Relaxed structures from a DFT study of these cases:
- an O vacancy with added 2 H near the interface of HfSiO4 on Si(001)
- an O vacancy near the interface of HfSiO4 on Si(001)

They can include metastable forms and reference structures, such as a clean host or a free molecule. Learned potentials proposed many of the starting structures, and made any amorphous part.

A periodic cell (H6Hf19O87Si123, charge +2), relaxed in r2SCAN:
235
Lattice="10.8885 0 0 0 10.8885 0 -1.2979 0.0441 32.6726" pbc="T T T"
O 1.204 3.956 0.043
O 3.582 6.825 0.048
O 9.234 1.443 0.119
Si 4.815 5.786 0.448
Si 0.244 5.235 0.452
Si 5.633 10.263 0.463
Si 8.092 2.511 0.62
Si 7.43 8.662 0.619
Si 10.341 0.364 0.671
Si 2.275 2.899 0.731
Si 2.549 7.937 0.721
Si 9.318 4.194 1.718
Si 6.479 1.255 1.769
Si 6.448 6.888 1.791
Si 3.839 9.542 1.85
Si 3.835 4.159 1.901
Si 9.19 9.583 1.87
Si 1.036 1.426 2.027
Si 1.1 6.739 2.053
Si 5.186 2.7 3.15
Si 7.885 5.501 3.082
Si 2.461 0.013 3.219
Si 10.556 8.187 3.214
Si 7.857 0.037 3.274
Si 10.574 2.858 3.275
Si 5.122 8.164 3.277
Si 2.5 5.441 3.38
Si 6.561 4.099 4.492
Si 3.801 1.396 4.572
Si 9.224 1.437 4.594
Si 9.19 6.83 4.56
Si 1.079 9.539 4.56
Si 6.499 9.545 4.616
Si 1.073 4.112 4.677
Si 3.821 6.839 4.69
Si 10.613 0.045 5.909
Si 7.876 2.78 5.946
Si 5.216 5.441 5.936
Si 5.142 0.035 5.956
Si 2.439 2.722 5.976
Si 10.575 5.501 5.958
Si 2.423 8.211 5.975
Si 7.862 8.18 5.961
Si 1.071 1.367 7.332
Si 6.517 1.404 7.295
Si 3.822 4.106 7.292
Si 9.236 4.123 7.329
Si 6.529 6.808 7.342
Si 1.059 6.852 7.314
Si 3.785 9.568 7.339
Si 9.252 9.566 7.273
Si 7.885 0.029 8.633
Si 2.451 5.483 8.634
Si 2.426 0.025 8.712
Si -0.29 2.748 8.681
Si 5.17 2.759 8.661
Si 7.888 5.465 8.716
Si -0.29 8.216 8.658
Si 5.151 8.185 8.685
Si 3.823 1.409 10.02
Si 9.21 1.381 10.03
Si 1.104 4.132 10.002
Si 9.259 6.859 10.032
Si 6.545 9.556 10.018
Si 6.509 4.097 10.066
Si 3.784 6.82 10.052
Si 1.055 9.539 10.059
Si 5.192 0.047 11.364
Si 7.846 2.711 11.428
Si 2.488 2.799 11.358
Si -0.253 5.497 11.361
Si 5.158 5.47 11.428
Si 2.42 8.176 11.421
Si 7.894 8.195 11.402
Si -0.332 10.901 11.388
Si 1.094 1.413 12.608
Si 9.25 4.132 12.669
Si 3.841 9.569 12.69
Si 6.483 1.354 12.848
Si 3.822 4.108 12.823
Si 1.064 6.816 12.813
Si 6.542 6.833 12.772
Si 9.204 9.556 12.812
Si 2.452 0.082 13.945
Si -0.249 2.76 13.939
Si 7.902 5.413 14.098
Si 5.189 8.248 14.095
Si 5.143 2.732 14.246
Si 2.47 5.488 14.181
Si -0.314 8.192 14.164
Si 7.815 10.855 14.236
Si 9.307 1.432 15.309
Si 1.165 9.627 15.323
Si 1.072 4.041 15.413
Si 3.65 1.357 15.514
Si 3.893 6.875 15.481
Si 9.137 6.871 15.528
Si 6.588 4.068 15.575
Si 6.46 9.476 15.709
Si -0.101 0.202 16.604
Si -0.538 5.207 16.601
Si 5.614 5.871 16.709
Si 2.666 8.468 16.689
Si 8.298 2.919 16.795
Si 2.016 2.45 16.878
Si 7.295 7.548 16.908
Si 4.774 10.702 16.863
O 9.309 4.149 17.283
O 0.895 1.296 17.426
O 3.662 9.575 17.62
H 10.021 10.302 17.603
H 0.285 5.694 17.817
O 1.696 7.752 17.785
O 5.319 0.753 18.12
O 8.145 2.038 18.149
H 5.218 5.523 18.097
O 2.38 3.018 18.364
O 7.602 7.541 18.534
Hf 0.567 7.124 19.212
O 3.166 0.695 19.646
Si 4.794 1.045 19.606
O -0.288 0.377 19.786
O 4.032 7.695 19.833
O 9.954 8.498 19.757
Hf 8.884 1.547 19.905
Hf 1.536 2.086 19.928
O 9.821 5.841 19.902
Hf 3.334 9.492 20.034
O -0.203 3.188 20.1
O 1.36 9.157 20.061
O 5.118 2.486 20.239
O 4.308 5.038 20.235
O 7.538 0.272 20.276
O 1.883 6.212 20.256
O 8.31 3.673 20.398
Hf 8.235 7.273 20.367
Si -0.134 9.768 20.438
O 5.206 10.581 20.507
H 7.497 4.165 20.585
Si 3.475 6.376 20.624
Si 9.785 4.402 20.686
Si 4.216 3.63 21.03
O 2.675 3.177 21.072
O 7.601 8.941 21.303
Si 6.624 10.321 21.469
O 7.106 6.043 21.561
O 1.394 0.944 21.859
O 9.312 1.618 22.005
O -0.456 9.818 22.007
O 3.154 9.773 22.07
O 3.611 6.698 22.176
O 9.962 4.726 22.252
O 9.295 7.337 22.325
O 4.877 3.896 22.518
O 6.918 0.565 22.628
O 5.725 9.221 22.589
Si 2.664 0.336 22.729
O 3.844 1.378 22.888
Si 8.045 1.649 23.079
Si 9.671 6.026 23.211
Hf 7.377 7.978 23.232
Hf -0.156 0.33 23.3
O 7.404 3.119 23.272
Hf 6.546 4.989 23.391
Hf 4.144 8.171 23.372
O 5.74 6.927 23.863
O 8.254 5.912 24.041
O 2.108 7.975 24.02
O 1.851 0.033 24.105
O 0.064 6.166 24.145
Hf 4.52 2.688 24.25
O 8.948 0.992 24.29
O 7.836 9.178 24.619
Si 1.353 6.803 24.876
O -0.238 9.985 24.912
O 5.655 1.302 24.996
O 5.625 4.343 25.155
O 2.448 5.643 25.188
O 3.995 9.229 25.157
O 2.955 3.094 25.352
Hf 1.773 9.411 25.757
Hf 8.884 10.335 25.811
Si 2.5 4.392 26.227
O 0.957 7.662 26.186
Si 5.91 1.09 26.566
Si 4.536 9.261 26.698
O 7.459 0.703 26.878
O -1.05 1.163 26.914
O 1.039 4.312 26.936
O 5.645 8.135 27.043
O 5.088 10.713 27.081
O 1.185 10.632 27.183
O 5.593 2.482 27.277
Hf 5.694 4.411 27.283
O 3.576 4.619 27.438
O 8.975 9.148 27.368
O 3.141 9.1 27.483
O 7.616 4.708 27.739
Si 0.211 0.788 27.808
O 1.14 2.026 28.368
Si 5.799 7.651 28.618
Hf 8.405 1.111 28.672
O 5.173 6.15 28.658
Hf 0.591 4.103 28.793
O 9.562 3.197 28.876
Si 8.479 8.883 28.885
O 3.544 0.853 29.032
Si 8.645 4.594 28.992
O 7.386 7.674 28.976
O -0.927 5.603 29.058
O -0.591 0.314 29.164
O 7.84 10.267 29.416
O 5.256 3.82 29.503
Si 2.318 1.703 29.557
O 1.617 5.723 29.643
O 4.909 8.599 29.55
Hf 3.659 5.058 29.73
Hf 3.354 9.807 29.708
O 7.15 2.074 29.755
O -1.078 8.516 29.796
O 2.41 3.314 29.881
O 1.627 8.79 29.924
O 7.719 4.541 30.329
Si 6.536 3.397 30.422
Hf 0.179 7.03 30.418
O 1.587 0.669 30.579
Hf 0.192 10.111 30.738
O 3.976 5.383 31.6
O 3.858 10.284 31.573
O -0.959 6.114 31.715
O 6.085 3.183 31.945
H 6.545 8.308 31.916
O -1.058 10.816 32.016
O 0.396 8.443 32.053
H 1.684 2.243 32.311

A periodic cell (H6Hf19O87Si123, charge +1, net moment 1 μB), relaxed in r2SCAN:
235
Lattice="10.8885 0 0 0 10.8885 0 -1.2979 0.0441 32.6726" pbc="T T T"
O 9.244 1.444 0.133
O 1.205 3.95 0.052
O 3.592 6.827 0.057
Si 0.251 5.236 0.448
Si 4.826 5.786 0.428
Si 5.632 10.26 0.451
Si 8.101 2.514 0.621
Si 7.436 8.666 0.614
Si 10.349 0.364 0.682
Si 2.281 2.897 0.733
Si 2.554 7.936 0.722
Si 9.326 4.198 1.718
Si 6.482 1.255 1.76
Si 6.453 6.89 1.782
Si 3.844 9.543 1.848
Si 3.844 4.163 1.892
Si 9.191 9.585 1.873
Si 1.042 1.431 2.034
Si 1.105 6.737 2.054
Si 5.191 2.702 3.141
Si 7.89 5.507 3.076
Si 2.468 0.015 3.218
Si 10.56 8.188 3.211
Si 7.857 0.041 3.271
Si 10.579 2.865 3.278
Si 5.129 8.166 3.272
Si 2.507 5.441 3.377
Si 6.564 4.105 4.482
Si 3.806 1.403 4.566
Si 9.224 1.444 4.588
Si 9.192 6.836 4.554
Si 1.08 9.544 4.553
Si 6.5 9.551 4.612
Si 1.079 4.119 4.677
Si 3.824 6.844 4.683
Si 10.613 0.051 5.904
Si 7.876 2.789 5.942
Si 5.221 5.446 5.93
Si 5.144 0.043 5.954
Si 2.444 2.727 5.976
Si 10.576 5.511 5.957
Si 2.424 8.218 5.97
Si 7.865 8.187 5.958
Si 1.07 1.373 7.323
Si 6.517 1.416 7.288
Si 3.825 4.116 7.285
Si 9.234 4.133 7.322
Si 6.529 6.817 7.333
Si 1.057 6.866 7.308
Si 3.781 9.578 7.329
Si 9.252 9.575 7.267
Si 7.885 0.041 8.63
Si 2.451 5.495 8.628
Si 2.422 0.033 8.712
Si -0.29 2.756 8.676
Si 5.173 2.772 8.665
Si 7.887 5.476 8.717
Si -0.29 8.231 8.664
Si 5.147 8.195 8.678
Si 3.816 1.421 10.01
Si 9.209 1.394 10.022
Si 1.103 4.143 9.988
Si 3.779 6.835 10.04
Si 9.256 6.871 10.027
Si 6.537 9.568 10.003
Si 6.508 4.114 10.069
Si 1.054 9.555 10.066
Si -0.336 0.035 11.402
Si 5.184 0.061 11.358
Si 7.856 2.727 11.435
Si 2.486 2.817 11.36
Si -0.249 5.505 11.358
Si 5.147 5.491 11.432
Si 2.417 8.181 11.43
Si 7.879 8.208 11.397
Si 1.081 1.456 12.614
Si 9.259 4.15 12.669
Si 3.839 9.581 12.683
Si 6.473 1.375 12.83
Si 3.809 4.134 12.823
Si 1.066 6.811 12.813
Si 6.531 6.85 12.769
Si 9.188 9.567 12.796
Si 2.442 0.103 13.937
Si -0.222 2.824 13.994
Si 7.911 5.439 14.097
Si -0.351 8.172 14.141
Si 5.185 8.271 14.113
Si 5.148 2.767 14.239
Si 2.454 5.48 14.222
Si 7.8 10.877 14.222
Si 1.126 9.612 15.244
Si 9.288 1.459 15.266
Si 3.653 1.397 15.473
Si 1.023 4.126 15.53
Si 9.18 6.813 15.531
Si 3.882 6.895 15.485
Si 6.612 4.091 15.564
Si 6.466 9.511 15.709
Si -0.154 0.169 16.536
Si 5.65 5.913 16.69
Si 2.605 8.496 16.671
Si 8.345 2.948 16.814
Si 4.736 10.733 16.845
Si 1.991 2.411 16.882
Si -0.449 5.352 16.929
Si 7.35 7.575 16.892
O 0.859 1.252 17.291
O 9.317 4.171 17.307
O 3.598 9.637 17.425
H 2.891 5.548 17.539
H 9.983 10.285 17.558
O 1.548 7.831 17.703
H 2.802 4.91 17.913
O 8.186 1.978 18.091
H 5.311 5.53 18.079
O 5.214 0.735 18.15
O 2.4 2.825 18.399
O 7.647 7.572 18.515
Hf 0.46 6.935 19.034
O 3.933 7.655 19.269
Si 4.71 0.979 19.66
O 10.035 8.456 19.735
O -0.231 0.387 19.817
O 3.123 0.543 19.806
Hf 8.881 1.638 19.922
Hf 1.518 2.025 20.039
O 9.734 5.773 19.951
O -0.141 3.189 20.146
O 1.875 6.123 20.078
O 1.458 9.214 20.132
O 5.03 2.447 20.249
O 7.55 0.316 20.293
O 4.325 5.104 20.303
Si 3.455 6.467 20.273
Hf 3.396 9.305 20.321
Hf 8.286 7.275 20.36
Si -0.058 9.747 20.419
O 8.295 3.511 20.483
O 5.233 10.529 20.538
Si 9.669 4.301 20.72
Si 4.203 3.648 21.031
O 2.663 3.212 21.097
O 7.633 8.959 21.31
Si 6.677 10.349 21.459
O 7.086 6.182 21.627
O 3.579 7.421 21.617
O 1.373 1.007 21.993
O -0.411 9.794 21.997
O 9.359 1.557 22.093
O 9.918 4.703 22.284
O 9.308 7.342 22.339
O 3.181 9.876 22.297
O 4.883 3.925 22.518
O 5.756 9.233 22.629
O 6.922 0.561 22.655
Si 2.646 0.424 22.868
O 3.821 1.472 22.967
Si 8.056 1.626 23.116
Si 9.667 6.017 23.213
Hf 7.345 7.943 23.186
Hf -0.187 0.299 23.301
Hf 6.604 4.97 23.284
O 7.388 3.079 23.357
Hf 4.152 8.228 23.391
O 5.633 6.875 23.766
O 2.142 7.905 24.017
O 8.244 5.918 24.051
O 1.815 0.1 24.232
O 0.057 6.149 24.165
O 8.915 0.935 24.347
Hf 4.606 2.726 24.275
O 7.826 9.079 24.655
Si 1.356 6.768 24.885
O -0.247 9.916 24.941
O 5.681 1.28 25.012
O 5.674 4.398 25.162
O 2.45 5.601 25.185
O 3.966 9.264 25.188
O 3.033 3.077 25.397
Hf 1.736 9.408 25.763
Hf 8.861 10.266 25.798
Si 2.531 4.367 26.237
O 0.984 7.629 26.2
Si 5.921 1.089 26.579
Si 4.524 9.289 26.719
O 7.449 0.647 26.907
O -1.058 1.142 26.935
O 1.069 4.281 26.948
O 5.65 8.177 27.066
O 5.054 10.747 27.114
Hf 5.729 4.436 27.233
O 1.167 10.573 27.248
O 5.648 2.503 27.275
O 8.983 9.132 27.405
O 3.597 4.623 27.456
O 3.149 9.093 27.531
O 7.638 4.728 27.741
Si 0.199 0.763 27.823
O 1.138 2.001 28.377
O 5.188 6.152 28.646
Si 5.8 7.658 28.628
Hf 8.401 1.089 28.671
Hf 0.601 4.087 28.795
O 9.571 3.201 28.879
Si 8.476 8.877 28.911
Si 8.657 4.598 28.994
O 7.382 7.669 29.006
O 3.545 0.841 29.057
O -0.912 5.605 29.068
O -0.6 0.313 29.193
O 5.264 3.814 29.523
O 7.839 10.257 29.454
Si 2.314 1.689 29.566
O 1.627 5.711 29.645
O 4.907 8.58 29.588
Hf 3.68 5.046 29.701
Hf 3.345 9.784 29.689
O 7.167 2.069 29.773
O -1.082 8.507 29.825
O 2.41 3.301 29.884
O 1.617 8.767 29.938
O 7.732 4.542 30.333
Si 6.551 3.396 30.422
Hf 0.191 7.02 30.405
O 1.582 0.658 30.595
Hf 0.189 10.1 30.744
O 3.983 5.388 31.588
O 3.851 10.274 31.572
O -0.952 6.113 31.72
H 6.561 8.312 31.915
O 6.103 3.191 31.952
O -1.044 10.806 32.041
O 0.396 8.437 32.066
H 1.687 2.235 32.316

A periodic cell (H6Hf19O87Si123), relaxed in r2SCAN:
235
Lattice="10.8885 0 0 0 10.8885 0 -1.2979 0.0441 32.6726" pbc="T T T"
O 9.247 1.445 0.133
O 1.209 3.953 0.056
O 3.589 6.828 0.052
Si 4.825 5.787 0.434
Si 0.251 5.236 0.458
Si 5.633 10.262 0.457
Si 8.104 2.514 0.628
Si 7.437 8.668 0.623
Si 10.351 0.365 0.688
Si 2.283 2.9 0.742
Si 2.554 7.936 0.727
Si 9.326 4.199 1.726
Si 6.483 1.257 1.767
Si 6.452 6.891 1.789
Si 3.845 4.166 1.901
Si 3.844 9.545 1.853
Si 9.193 9.586 1.881
Si 1.044 1.431 2.04
Si 1.106 6.74 2.061
Si 7.891 5.509 3.085
Si 2.469 0.017 3.226
Si 5.193 2.705 3.151
Si 10.562 8.191 3.221
Si 7.859 0.044 3.28
Si 10.582 2.865 3.286
Si 5.129 8.169 3.28
Si 2.509 5.445 3.386
Si 6.566 4.108 4.495
Si 3.808 1.405 4.576
Si 9.226 1.446 4.599
Si 9.194 6.838 4.566
Si 1.083 9.546 4.564
Si 6.502 9.553 4.623
Si 1.08 4.121 4.687
Si 3.825 6.847 4.695
Si 10.617 0.054 5.913
Si 5.222 5.45 5.94
Si 5.146 0.046 5.962
Si 2.446 2.73 5.984
Si 7.88 2.792 5.951
Si 10.579 5.512 5.966
Si 2.426 8.221 5.98
Si 7.867 8.19 5.967
Si 1.073 1.377 7.337
Si 6.52 1.419 7.3
Si 3.827 4.118 7.298
Si 9.237 4.136 7.336
Si 6.532 6.82 7.348
Si 1.06 6.868 7.321
Si 3.784 9.581 7.343
Si 9.255 9.578 7.279
Si 7.888 0.044 8.637
Si 2.453 5.497 8.634
Si 2.427 0.036 8.72
Si -0.286 2.76 8.685
Si 5.177 2.775 8.671
Si 7.891 5.479 8.725
Si -0.287 8.235 8.671
Si 5.151 8.198 8.686
Si 3.822 1.425 10.023
Si 9.213 1.395 10.035
Si 1.107 4.147 10.002
Si 9.261 6.875 10.041
Si 6.543 9.571 10.016
Si 6.511 4.116 10.081
Si 3.781 6.836 10.052
Si 1.057 9.559 10.078
Si -0.331 0.041 11.406
Si 5.192 0.064 11.362
Si 7.857 2.73 11.436
Si 2.491 2.82 11.36
Si -0.246 5.51 11.365
Si 5.15 5.495 11.435
Si 2.419 8.183 11.431
Si 7.886 8.213 11.402
Si 1.09 1.461 12.623
Si 9.262 4.15 12.679
Si 3.841 9.585 12.688
Si 6.48 1.377 12.843
Si 3.812 4.137 12.832
Si 1.067 6.819 12.827
Si 6.536 6.854 12.779
Si 9.195 9.572 12.809
Si 2.448 0.104 13.927
Si -0.216 2.827 13.985
Si 7.912 5.441 14.09
Si 5.189 8.275 14.107
Si 5.149 2.769 14.239
Si 2.457 5.485 14.222
Si -0.344 8.183 14.15
Si 7.812 10.883 14.228
Si 9.305 1.468 15.281
Si 1.142 9.626 15.262
Si 3.655 1.388 15.479
Si 1.028 4.123 15.534
Si 9.181 6.815 15.535
Si 3.887 6.902 15.489
Si 6.614 4.093 15.567
Si 6.467 9.513 15.712
Si -0.132 0.187 16.55
Si 5.656 5.918 16.683
Si 2.618 8.501 16.67
Si 8.341 2.957 16.8
Si 4.744 10.728 16.84
Si 2.005 2.42 16.873
Si -0.453 5.347 16.91
Si 7.348 7.579 16.877
O 0.872 1.268 17.349
O 9.313 4.174 17.321
H 2.898 5.573 17.539
O 3.609 9.635 17.458
H 9.998 10.291 17.559
O 1.557 7.841 17.712
H 2.802 4.928 17.898
O 5.226 0.74 18.145
O 8.174 1.988 18.088
H 5.32 5.54 18.075
O 2.428 2.848 18.391
O 7.643 7.573 18.512
Hf 0.456 6.922 19.003
O 3.931 7.639 19.261
Si 4.714 0.977 19.647
O 10.034 8.448 19.728
O -0.244 0.383 19.812
O 3.126 0.543 19.791
Hf 8.872 1.643 19.901
O 9.726 5.768 19.946
Hf 1.511 2.013 19.982
O -0.15 3.181 20.131
O 1.862 6.115 20.071
O 1.456 9.229 20.133
O 7.549 0.314 20.288
O 5.031 2.44 20.254
O 4.311 5.093 20.301
Si 3.441 6.456 20.263
Hf 8.287 7.274 20.34
Hf 3.393 9.302 20.283
Si -0.066 9.744 20.409
O 8.288 3.509 20.489
O 5.231 10.524 20.528
Si 9.666 4.296 20.711
Si 4.185 3.635 21.021
O 2.649 3.188 21.079
O 7.629 8.954 21.303
Si 6.675 10.346 21.447
O 7.08 6.178 21.622
O 3.572 7.412 21.608
O 1.364 0.999 21.973
O -0.424 9.788 21.989
O 9.354 1.557 22.092
O 9.922 4.698 22.277
O 9.301 7.337 22.34
O 3.184 9.873 22.273
O 4.864 3.921 22.512
O 6.916 0.554 22.649
O 5.754 9.229 22.624
Si 2.638 0.417 22.842
O 3.811 1.466 22.964
Si 8.048 1.623 23.107
Si 9.66 6.009 23.206
Hf 7.34 7.936 23.173
Hf -0.193 0.299 23.28
O 7.37 3.072 23.35
Hf 6.593 4.97 23.261
Hf 4.144 8.228 23.369
O 5.623 6.87 23.754
O 8.236 5.903 24.043
O 2.131 7.902 24.006
O 1.812 0.088 24.209
O 0.047 6.143 24.166
O 8.904 0.931 24.343
Hf 4.603 2.721 24.263
O 7.826 9.066 24.652
Si 1.347 6.768 24.878
O -0.251 9.918 24.932
O 5.679 1.279 25.009
O 5.668 4.394 25.16
O 2.443 5.602 25.184
O 3.957 9.255 25.181
O 3.031 3.078 25.39
Hf 1.73 9.41 25.746
Hf 8.857 10.262 25.785
Si 2.53 4.367 26.233
O 0.977 7.632 26.191
Si 5.918 1.084 26.574
Si 4.514 9.284 26.712
O 7.445 0.64 26.906
O -1.061 1.144 26.934
O 1.07 4.277 26.949
O 5.644 8.173 27.061
O 5.048 10.742 27.105
Hf 5.727 4.43 27.223
O 1.172 10.584 27.228
O 5.646 2.498 27.275
O 8.986 9.134 27.401
O 3.598 4.622 27.451
O 3.144 9.09 27.53
O 7.638 4.722 27.737
Si 0.199 0.762 27.817
O 1.135 1.999 28.38
O 5.189 6.148 28.644
Si 5.799 7.655 28.622
Hf 8.402 1.083 28.666
Hf 0.601 4.086 28.796
O 9.571 3.197 28.878
Si 8.479 8.873 28.905
Si 8.656 4.593 28.99
O 7.383 7.667 28.994
O 3.541 0.838 29.058
O -0.913 5.601 29.067
O -0.598 0.302 29.186
O 5.262 3.809 29.526
O 7.84 10.252 29.452
Si 2.31 1.686 29.569
O 1.626 5.71 29.646
O 4.91 8.576 29.583
Hf 3.683 5.044 29.705
Hf 3.348 9.781 29.693
O 7.169 2.065 29.767
O -1.081 8.501 29.824
O 2.41 3.299 29.883
O 1.619 8.769 29.939
O 7.731 4.538 30.329
Si 6.551 3.391 30.423
Hf 0.191 7.018 30.415
O 1.578 0.66 30.599
Hf 0.187 10.099 30.748
O 3.98 5.39 31.588
O 3.854 10.271 31.573
O -0.951 6.11 31.723
H 6.559 8.315 31.922
O 6.106 3.186 31.952
O -1.048 10.807 32.04
O 0.396 8.436 32.067
H 1.689 2.242 32.322

A periodic cell (H6Hf19O87Si123, charge +4), relaxed in r2SCAN:
235
Lattice="10.8885 0 0 0 10.8885 0 -1.2979 0.0441 32.6726" pbc="T T T"
O 9.254 1.441 0.146
O 1.226 3.948 0.064
O 3.616 6.827 0.084
Si 0.264 5.228 0.446
Si 4.843 5.778 0.437
Si 5.642 10.253 0.444
Si 8.105 2.509 0.616
Si 7.453 8.663 0.61
Si 10.363 0.362 0.684
Si 2.3 2.887 0.732
Si 2.561 7.933 0.714
Si 9.339 4.191 1.721
Si 6.493 1.245 1.766
Si 6.476 6.886 1.784
Si 3.86 4.154 1.902
Si 3.858 9.539 1.851
Si 9.204 9.58 1.88
Si 1.061 1.427 2.043
Si 1.117 6.733 2.058
Si 7.911 5.504 3.082
Si 2.49 0.009 3.228
Si 5.211 2.692 3.153
Si 10.581 8.186 3.222
Si 7.878 0.038 3.28
Si 10.594 2.86 3.283
Si 5.151 8.16 3.273
Si 2.524 5.431 3.381
Si 6.57 4.115 4.484
Si 3.811 1.412 4.576
Si 9.225 1.456 4.593
Si 9.197 6.846 4.561
Si 1.087 9.557 4.563
Si 6.502 9.564 4.615
Si 1.08 4.133 4.684
Si 3.824 6.859 4.68
Si 10.624 0.062 5.92
Si 5.231 5.449 5.938
Si 5.156 0.047 5.973
Si 2.456 2.736 5.989
Si 7.886 2.797 5.959
Si 10.587 5.522 5.975
Si 2.439 8.226 5.987
Si 7.877 8.195 5.97
Si 1.06 1.407 7.333
Si 6.509 1.446 7.298
Si 3.815 4.148 7.291
Si 9.223 4.163 7.331
Si 6.512 6.85 7.333
Si 1.051 6.896 7.319
Si 3.774 9.606 7.344
Si 9.241 9.607 7.273
Si 2.423 0.062 8.73
Si 7.883 0.065 8.652
Si -0.292 2.783 8.7
Si 5.174 2.798 8.681
Si 2.449 5.518 8.65
Si 7.882 5.502 8.732
Si 5.146 8.218 8.704
Si -0.287 8.263 8.679
Si 9.191 1.437 10.039
Si 3.803 1.466 10.021
Si 1.085 4.183 10.01
Si 9.24 6.918 10.026
Si 6.523 9.61 10.021
Si 6.49 4.157 10.081
Si 3.758 6.875 10.057
Si 1.035 9.608 10.082
Si -0.346 0.084 11.435
Si 5.175 0.106 11.378
Si 2.476 2.845 11.382
Si -0.271 5.55 11.374
Si 2.401 8.225 11.449
Si 7.886 8.253 11.411
Si 7.844 2.764 11.458
Si 5.132 5.527 11.453
Si 1.068 1.505 12.656
Si 9.239 4.2 12.687
Si 3.815 9.636 12.694
Si 3.792 4.165 12.841
Si 1.026 6.874 12.83
Si 6.535 6.892 12.762
Si 9.175 9.62 12.827
Si 6.462 1.416 12.857
Si 2.42 0.131 13.98
Si -0.231 2.894 14.021
Si 7.882 5.471 14.113
Si 5.219 8.341 14.079
Si 2.419 5.526 14.209
Si -0.378 8.223 14.191
Si 7.805 0.042 14.261
Si 5.128 2.795 14.263
Si 9.296 1.53 15.302
Si 1.089 9.67 15.333
Si 3.916 6.928 15.388
Si 3.625 1.433 15.506
Si 6.588 4.119 15.583
Si 1.009 4.206 15.585
Si 9.111 6.87 15.557
Si 6.459 9.546 15.735
Si -0.154 0.274 16.618
Si 2.701 8.532 16.577
Si 5.583 5.92 16.689
Si 8.323 2.999 16.842
Si 2.005 2.498 16.92
Si 7.276 7.587 16.936
Si 4.733 10.763 16.851
Si -0.533 5.43 16.958
H 1.818 6.608 17.135
O 0.862 1.349 17.418
O 9.287 4.227 17.378
O 3.608 9.622 17.466
O 1.74 7.466 17.598
H 9.943 10.385 17.603
H 5.119 5.509 18.033
O 8.168 1.994 18.095
O 5.21 0.753 18.158
O 2.446 2.929 18.424
O 7.58 7.528 18.558
Hf 0.363 6.953 19.154
O 3.944 7.613 19.237
Si 4.693 0.95 19.663
O 9.975 8.447 19.674
O -0.207 0.351 19.785
O 3.094 0.508 19.777
Hf 8.853 1.593 19.91
O 1.416 9.02 19.93
Hf 1.502 1.992 19.973
O 9.83 5.766 20
O 1.999 5.903 20.047
O -0.104 3.2 20.154
O 7.516 0.28 20.27
O 4.997 2.396 20.298
H 1.953 4.944 20.321
O 4.442 5.068 20.328
Si 3.633 6.441 20.286
Hf 3.388 9.28 20.297
O 8.307 3.496 20.45
Hf 8.201 7.236 20.41
Si -0.048 9.71 20.364
O 5.205 10.483 20.515
Si 9.673 4.255 20.752
O 2.613 3.343 21.019
Si 4.207 3.611 21.07
O 7.618 8.936 21.32
Si 6.651 10.323 21.464
O 7.035 6.153 21.627
O 3.564 7.408 21.59
O 1.372 1.029 21.933
O -0.31 9.732 21.945
O 9.345 1.512 22.041
O 3.122 9.857 22.23
O 9.899 4.679 22.303
O 9.282 7.31 22.325
O 6.908 0.552 22.636
O 4.848 3.901 22.557
O 5.726 9.224 22.614
Si 2.63 0.429 22.819
O 3.805 1.478 22.909
Si 8.058 1.606 23.092
Si 9.644 6.002 23.23
Hf 7.321 7.93 23.224
Hf -0.186 0.259 23.279
O 7.419 3.073 23.325
Hf 6.574 4.92 23.355
Hf 4.137 8.224 23.419
O 5.6 6.873 23.78
O 2.146 7.871 23.991
O 8.215 5.92 24.057
O 1.802 0.093 24.178
O 0.046 6.148 24.152
O 8.933 0.921 24.308
Hf 4.537 2.692 24.32
O 7.808 9.101 24.64
Si 1.351 6.752 24.882
O -0.256 9.902 24.903
O 5.623 1.236 25.004
O 5.646 4.352 25.153
O 2.43 5.575 25.18
O 3.963 9.271 25.173
O 2.964 3.045 25.419
Hf 1.731 9.404 25.765
Hf 8.865 10.276 25.807
O 0.977 7.63 26.181
Si 2.49 4.355 26.255
Si 5.9 1.06 26.574
Si 4.514 9.263 26.719
O 7.444 0.662 26.878
O -1.068 1.132 26.916
O 1.028 4.295 26.959
O 5.616 8.123 27.043
O 5.073 10.702 27.13
O 5.595 2.478 27.25
O 1.147 10.578 27.216
Hf 5.699 4.408 27.279
O 8.971 9.12 27.386
O 3.57 4.612 27.459
O 3.121 9.087 27.501
O 7.613 4.701 27.749
Si 0.188 0.768 27.814
O 1.132 1.999 28.367
Si 5.783 7.637 28.618
Hf 8.387 1.09 28.664
O 5.169 6.132 28.661
Hf 0.58 4.077 28.809
O 9.554 3.186 28.883
Si 8.46 8.868 28.897
O 3.535 0.831 29.039
Si 8.64 4.583 29
O 7.367 7.66 28.984
O -0.932 5.593 29.075
O -0.61 0.311 29.181
O 7.825 10.253 29.429
O 5.25 3.799 29.508
Si 2.308 1.681 29.556
O 4.891 8.577 29.558
Hf 3.655 5.038 29.717
O 1.613 5.704 29.656
Hf 3.336 9.783 29.689
O 7.144 2.056 29.764
O -1.098 8.504 29.815
O 2.398 3.291 29.888
O 1.604 8.764 29.922
O 7.715 4.529 30.339
Si 6.533 3.383 30.42
Hf 0.173 7.017 30.393
O 1.579 0.647 30.584
Hf 0.181 10.095 30.728
O 3.986 5.37 31.6
O 3.849 10.265 31.573
O -0.953 6.11 31.727
H 6.582 8.308 31.914
O 6.091 3.174 31.953
O -1.033 10.798 32.049
O 0.406 8.427 32.06
H 1.705 2.22 32.319
